reaction H2* → 2 H* on Al-terminated θ-CuAl2(001) precovered with 15.7 Al per nm², in-plane cell area 1.46 nm²
functional: rev-vdW-DF2
remark: this method missed its lab check on clean surfaces' barriers; the surface itself rearranges
reverse activation barrier from the separately adsorbed products: 0.83 eV
energy of the transition state relative to the gas-phase reactant: 0.67 eV
energy of the transition state less that on the clean surface, both relative to the gas: 0.09 eV

H-passivated Si(100)-2×1 with each dimer atom bonded to one H, PCl3 adsorbed, supercell area 1.18 nm², p_gas = 10 Pa
functional: transition-state theory on optB88-vdW//r2SCAN+rVV10
remark: not checked against measurements
log10 of the equilibrium fractional coverage by the intact molecule, ignoring reactions (250 °C): -8.5

atomic S adsorbed on Ru(0001), with a quarter layer of O in hcp hollows (2×2), coverage of 0.99 nm⁻²
functional: vdW-DF2
shortest bond from adsorbate S to surface Ru: 2.38 Å

(0001) surface of β-Si₃N₄ terminated by OH (6.0 nm⁻²) and NH (6.0 nm⁻²), etch step (*N)2(*NH)Si(OH) + HF(g) → (*N)(*NH)SiF(OH) + *NH (HF breaking the Si-N back bond (to *N)), simulation cell of 1.50 nm²
functional: transition-state theory on rev-vdW-DF2//r2SCAN+rVV10
remark: r2SCAN+rVV10 missed its lab check on barriers; the surface is metastable, as it has a lower form
log10 of the rate of crossing the barrier in s⁻¹ (from the gas at 1 Torr, per free site, 25 °C): -10.1
log10 of the rate of crossing the barrier in s⁻¹ (from the gas at 1 Torr, per free site, 250 °C): -4.8
log10 of the rate of crossing the barrier in s⁻¹ (from the gas at 1 Torr, per free site, 600 °C): -2.0
log10 of the rate constant of crossing the barrier in s⁻¹ (from the adsorbed state, 25 °C): -7.5
log10 of the rate constant of crossing the barrier in s⁻¹ (from the adsorbed state, 250 °C): 0.8
log10 of the rate constant of crossing the barrier in s⁻¹ (from the adsorbed state, 600 °C): 5.2

an isolated pair of neutral Cr and Br atoms, lowest electronic state found, the interaction energy over the bare nuclei's repulsion
functional: scalar-relativistic r2SCAN
remark: not checked against measurements
screening function (0.6 Å apart): 0.0390
screening function (0.7 Å apart): 0.0276
screening function (0.8 Å apart): 0.0195
screening function (0.9 Å apart): 0.0136
screening function (1 Å apart): 0.00953
screening function (1.1 Å apart): 0.00672

Mo₃Al (Pm3̄n), chlorine trapped by the aluminum vacancy, Cl coordination: 11 Mo, incl. E_f(V_Al) vs. elemental Al, Cl source: HCl, H₂ released
functional: PBEsol on rescaled r2SCAN geometries
remark: not checked against measurements
solution energy (without zero-point energy): 5.07 eV
solution energy (with zero-point energy from r2SCAN): 5.05 eV

Mn + Hf system (two neutral atoms in free space), most stable electronic state found within the spin-unrestricted approach
functional: scalar-relativistic r2SCAN
net number of unpaired spins (1.3 Å apart): 1
net number of unpaired spins (1.4 Å apart): 1
net number of unpaired spins (1.5 Å apart): 1

GaF3(01-12) at its fivefold site, reaction Ga(OCH3)2* + F* + Si(CH3)3(OCH3)(g) → Ga(OCH3)3* + SiF(CH3)3(g) at a top Ga atom (originally bonded to 5 F), 2.01 nm² cell
functional: rev-vdW-DF2//r2SCAN+rVV10
remark: not checked against measurements; a state may be metastable
reaction energy of the ligand's uptake: 0.03 eV

(415̄2) twin grain boundary in WC-structured WC
functional: DFT (PBEsol)
remark: not checked against measurements
grain boundary energy: 3.917 J/m²

wurtzite GaN with Mg on 18.8% of the cation sites and compensating vacancies on 6.25% of the N sites, fully relaxed Ga₃₉Mg₉N₄₅ supercell, one special quasi-random structure
functional: HSE06 hybrid DFT
remark: not checked against measurements
electromechanical coupling kt²: 3.0 %

amorphous phase of InGaZnO₄ (270 K/ps quench), O atom (neighbours Ga at 1.84 Å (which has 4 O), Ga at 2.10 Å (4 O), In at 2.10 Å (5 O); 2.43 Å from the defect) at an O vacancy (charge +1; the missing O was bonded to 2 In and 1 Ga; nearest metals Ga at 2.0 Å, In at 2.3 Å, In at 2.6 Å, Zn at 2.8 Å and In at 3.1 Å)
functional: LAK on r2SCAN geometries
remark: a learned potential made the glass; this form is never the stable one in HSE06
net s spin on the atom (in its PAW sphere): 0.008 electrons
net p spin on the atom (in its PAW sphere): 0.039 electrons

gaseous Mo(Si(OSiH3)3)(OH)F4
functional: ωB97X-D3(BJ)
remark: a species has a lower, rearranged form
dipole moment: 2.71 D